Simulation summary

substrate-free ZrO2 film with a thickness of 8 cation layers, cut parallel to the (100) plane of the polar Pca21 crystal, polar axis c, bare by one-shot HSE06 on r2SCAN+rVV10 orbitals and geometries (remark: not checked against measurements; the k-mesh can miss a band edge) => E_vac − E_CBM(bulk) averaged over both faces 2.93 eV